Task: estimate the Boltzmann equation in r²SCAN+U, with K's mass set to 1 result for KMn₃O₆ (No. 8) (temperature: 300, mass of: K, mass: 1.0) (remark: without scattering by spins).
Answer: average lattice thermal conductivity at 300 K (BTE, r2SCAN+U) with the atomic mass of one element changed 21.39 W/(m K), largest eigenvalue of the κl tensor at 300 K (Peierls–Boltzmann equation, r2SCAN+U, mass of one species rescaled) 33.64 W/(m K), minimum over directions of the lattice thermal conductivity κl at 300 K from r2SCAN+U Boltzmann transport with mass substitution on one element 2.92 W/(m K), lattice thermal conductivity anisotropy ratio κ_max/κ_min at 300 K (BTE, r2SCAN+U, one element's mass changed) 11.53, average κL without isotope scattering at 300 K (r2SCAN+U BTE, one element's mass changed) 21.40 W/(m K) and a-axis lattice thermal conductivity at 300 K (BTE, r2SCAN+U, atomic mass of one element modified) 27.62 W/(m K)

Task: estimate the Boltzmann equation in r²SCAN result for CdIn2S4 (Fd-3m).
Answer: off-diagonal share of the lattice thermal conductivity at 300 K from r2SCAN Boltzmann transport 6.41 %, max/min LTC anisotropy at 300 K (DFT-r2SCAN + BTE) 1.00, minimum over directions of the lattice thermal conductivity κl at 300 K from r2SCAN Boltzmann transport 5.84 W/(m K), ⟨Γ/ω⟩ (phonon BTE, r2SCAN, 300 K) 2.40 % and orientationally averaged κ_lat at 300 K from r2SCAN 5.8 W/(m K)

Q: What does DFT-HSE06 give for pyrite-type ZnSe2 (Pa-3)?
A: The calculated Eg^dir is 2.01 eV, the calculated band gap in the presence of spin-orbit coupling is 1.65 eV, the mass per unit volume is 5.89 g cm⁻³ and the formation energy ΔEcp relative to the most competing phases is 137 meV atom⁻¹.

Task: estimate the DFT-r2SCAN result for the Mo₂Ti₂V(011̄8) surface (No. 166).
Answer: electron work function 4.12 eV

Q: What does r²SCAN+D4 give for tetradymite (Bi₂STe₂)?
A: The lowest optical phonon frequency at Γ is 35 1/cm, the ω_max(Γ) with LO–TO splitting is 228 1/cm and the cross-plane static permittivity εs is 15.06.

Q: What does DFT-r2SCAN give for BaCd₄Er (No. 191)?
A: The shear modulus is 20 GPa and the E-modulus is 51 GPa.

Task: estimate the DFT-r2SCAN result for the B2 BePd(210) surface (No. 221).
Answer: surface formation energy 1.91 J m-2

Q: What does PBEsol+DMFT at 600 K with no U on the anions, paramagnetic, at long wavelengths give for kanonaite (AlMnO₅Si)?
A: The long-wavelength refractive index from DMFT is 1.819.

Q: What does revTPSS give for Co₂Ge₂Ni (No. 51)?
A: The volume is 12.1 A^3/atom.

Task: estimate the Boltzmann equation in r²SCAN+rVV10, with S's mass set to 79 result for AgMgInS3 (Cm) (temperature: 300, grain: 20, mass of: S, mass: 79.0).
Answer: orientation-averaged phonon thermal conductivity at 300 K from the Boltzmann transport equation using r²SCAN and a modified mass for one element 1.50 W/(m K), largest principal value of the r2SCAN BTE lattice thermal conductivity tensor at 300 K with the mass of one element artificially altered 1.96 W/(m K), smallest principal component of the lattice thermal conductivity tensor at 300 K from the Boltzmann transport equation with r²SCAN and a modified mass for one element 1.14 W/(m K), ratio of κph along the most conductive direction to that along the least conductive at 300 K with one element assigned a different mass (Boltzmann transport, r²SCAN meta-GGA) 1.73, r2SCAN BTE isotope-pure κph at T = 300 K, averaged over directions, with one element assigned a different mass 1.51 W/(m K) and mean relative phonon linewidth at 300 K (BTE, r2SCAN, one element's mass changed) 3.99 %

Task: estimate the isotropic Eliashberg theory in r²SCAN result for ScTi2N2 (C2/m) (spin-orbit: if heavy).
Answer: superconducting Tc within the isotropic approximation to Eliashberg theory 0.7 K

Task: estimate the harmonic phonons (r²SCAN+U, with PBEsol+U's Born charges) result for CrGaO₃ (No. 15) (element: Ga).
Answer: single-axis r.m.s. atomic displacement √⟨u²⟩ of Ga at T = 0 K (r2SCAN with Hubbard U) 0.0357 Å and single-axis r.m.s. atomic displacement √⟨u²⟩ of Ga at T = 298 K (r2SCAN with Hubbard U) 0.062 Å

Q: What does DFT-r2SCAN give for BiCZr₂ (No. 194)?
A: The net magnetic moment μ is 0.00 μB per atom.

Q: What does DFT-r2SCAN give for AgMg₃ (No. 194)?
A: The K0 is 53 GPa.

Q: What does r²SCAN+rVV10 give for Bi₂RhSr (No. 71)?
A: The E_f is -0.58 eV/atom.

Q: What does DFT-r2SCAN give for CsUNbO6 (P21/c)?
A: The BTE-calculated LTC along the a axis at 300 K using r2SCAN is 0.41 W/(m K), the κph(300 K) parallel to b from the Peierls–Boltzmann equation at the r²SCAN level is 0.94 W/(m K), the lattice thermal conductivity κL in the c direction at 300 K from the phonon BTE with the r2SCAN functional is 1.04 W/(m K), the r2SCAN BTE mean free path Λ50 at 50% thermal conductivity accumulation at 300 K is 3.9 nm, the r2SCAN-BTE orientationally averaged lattice thermal conductivity at 300 K in the isotopically pure limit is 0.78 W/(m K) and the four-phonon contribution to the total scattering rate of heat-carrying phonons at 300 K (BTE, r2SCAN) is 21.0 %.

Task: estimate the DFT-r2SCAN result for Ta₅Ti₂ (No. 12).
Answer: E_f 0.06 eV/atom

Q: What does r²SCAN+DMFT at 600 K with no U on the anions and a fixed double counting give for CuNi₃O₆ (No. 2) (double counting: fixed, bands: r2scan, kelvin: 600, wavelength: 5000)?
A: The calculated paramagnetic-state gap in the dynamical mean-field theory calculation of optical properties is 0.0 eV, the reflectivity at 5000 nm (DMFT) is 70 %, the α_DMFT(λ = 5000 nm) is 14.0 per μm, the ratio of DMFT to DFT optical spectral weight up to 0.5 eV is 86 %, the DMFT solar absorptance of a flat metal surface is 57 % and the visible light transmittance of a 10 nm metal film (DMFT) is 36 %.

Q: What does DFT-r2SCAN give for GeLaPRh₂ (No. 129)?
A: The lowest principal value of ρe-ph at 300 K from r2SCAN with any correction for spin-orbit interaction is 41.07 uOhm cm.

Task: estimate the DFT-r2SCAN result for the As₄Sr₃Zn₂(101̄) surface (No. 12).
Answer: surface formation energy 0.64 J m-2

Q: What does DFT-HSE06 give for MgSb₂Te₄ (No. 166)?
A: The calculated bandgap is 0.57 eV.

Q: What does DFT-r2SCAN give for ordered Hg₀.₅Zn₀.₅S (No. 160)?
A: The E_f is -0.56 eV/atom.

Q: What does AMSET without the carriers' screening of phonons (r²SCAN's bands fitted to HSE06's, with spin-orbit coupling) give for AgGaS₄Zn₂ (No. 121)?
A: The μh (AMSET, 600 K) is 6 cm2/V·s, the maximum p-type power factor at 600 K from AMSET is 11.1 μW/(cm K²), the p-type Seebeck coefficient S (10¹⁹ cm⁻³, 600 K, AMSET) is 510 μV/K, the p-type zT_max at 600 K for an assumed κ_lat is 0.50, the AMSET hole mobility along the second-best axis at 600 K is 6 cm2/V·s and the Fröhlich scattering rate for holes in the pristine material at 600 K is 228.1 per ps.

Task: estimate the DFT-r2SCAN result for spinel CdIn2O4 (Fd-3m).
Answer: BTE-calculated LTC along the a axis at 300 K using r2SCAN 16.54 W/(m K), κph(300 K) parallel to b from the Peierls–Boltzmann equation at the r²SCAN level 16.54 W/(m K), lattice thermal conductivity κL in the c direction at 300 K from the phonon BTE with the r2SCAN functional 16.54 W/(m K), r2SCAN BTE mean free path Λ50 at 50% thermal conductivity accumulation at 300 K 168.5 nm, r2SCAN-BTE orientationally averaged lattice thermal conductivity at 300 K in the isotopically pure limit 16.66 W/(m K) and four-phonon contribution to the total scattering rate of heat-carrying phonons at 300 K (BTE, r2SCAN) 5.0 %

Task: estimate the DFT-r2SCAN result for NaCuSn2 (Cmcm).
Answer: mass per unit volume 5.96 g cm⁻³, formation energy ΔEcp relative to the most competing phases 41 meV atom⁻¹, crystal binding energy relative to isolated atoms 2.98 eV/atom and D(EF) 0.27 per eV per atom

Task: estimate the DFT-r2SCAN result for Ba3Ca2Si2N6 (C2/c).
Answer: lattice thermal conductivity along the most conductive direction at 300 K (BTE, r2SCAN) 2.91 W/(m K)

Q: What does DFT-r2SCAN give for the La₄O₁₂Ti₃(101̄7) surface (No. 148)?
A: The surface formation energy is 1.10 J m-2.

Task: estimate the DFT-r2SCAN result for the (110) surface of Fe8Si (I4/mmm).
Answer: surface formation energy 2.17 J m-2

Task: estimate the a photodiode's simulation (drift-diffusion, with HSE06's gap and AMSET on r²SCAN's bands) result for ordered Sc₀.₂₅Al₀.₇₅N (No. 31) (wavelength: 670, thickness: 2500, diameter: 30, bias: 5, gap: HSE06, bands: semilocal).
Answer: quantum efficiency η at λ = 670 nm 0.00 % and efficiency-bandwidth product 0.00 GHz

Q: What does DFT-r2SCAN give for AuIn (P63/mmc)?
A: The mass per unit volume is 11.59 g cm⁻³, the formation energy ΔEcp relative to the most competing phases is -20 meV atom⁻¹, the crystal binding energy relative to isolated atoms is 3.19 eV/atom and the D(EF) is 0.41 per eV per atom.

Task: estimate the DFT-r2SCAN result for the Na₅Pd₂Tl₅(312̄) surface (No. 12).
Answer: surface formation energy 0.23 J m-2

Task: estimate the DD-RSH-CAM with spin-orbit coupling result for monoclinic copper germanium sulphide.
Answer: calculated DD-RSH-CAM direct–fundamental gap difference Eg,dir − Eg 0.00 eV